Simulation summary

- SrYbMg₄Sb₄ (P2/m, No. 10): GGA-PBEsol E_form -0.72 eV/atom
- RbAgCuBr₄ (P4/nmm, No. 129): MACE-MPA-0 (machine-learned potential) E_form -0.79 eV/atom
- ordered MoS₁.₅Se₀.₅ (Pmm2, No. 25): rev-vdW-DF2 E_form -0.94 eV/atom
- Hf2Ti5IrSi8 (Pm): DFT-LDA (remark: doubtful: it includes the strain energy of another functional's geometry) E_form -0.76 eV/atom
- CdSn₃S₄ (P4mm, No. 99): r²SCAN (remark: doubtful: it includes the strain energy of another functional's geometry) E_form -0.35 eV/atom
- ZrNb₃Si₄ (Pmm2, No. 25): GGA-PBEsol E_form -0.45 eV/atom
- LiInAsCl (R3m, No. 160): MACE-MPA-0 (machine-learned potential) E_form -0.92 eV/atom
- Cs₄SnO₄ (C2/c, No. 15): MACE-MPA-0 (machine-learned potential) E_form -1.58 eV/atom
- ordered GaTe₀.₂₅Se₀.₅S₀.₂₅ (P3m1, No. 156): DFT-LDA E_form -0.50 eV/atom
- LuSi₂NbO₈ (I-4m2, No. 119): MACE-MPA-0+D3(BJ) (machine-learned potential) E_form -3.12 eV/atom
- ordered Ba₀.₅Sr₀.₅ZrO₃ (Amm2, No. 38): r²SCAN+rVV10 (remark: doubtful: it includes the strain energy of another functional's geometry) E_form -3.67 eV/atom
- Ti2Mo2CN (Cmmm): MACE-MPA-0 (machine-learned potential) E_form -0.74 eV/atom
- TiCoSi₄ (Amm2, No. 38): DFT-LDA E_form -0.38 eV/atom
- TaSi3CGe3 (Cm): PET-MAD-S 1.6 (machine-learned potential) E_form 0.36 eV/atom
- Mg4GeSiO8 (C2/m): r²SCAN (remark: doubtful: it includes the strain energy of another functional's geometry) E_form -2.76 eV/atom
- AlLuO₃ (P2₁/m, No. 11): GGA-PBEsol E_form -3.33 eV/atom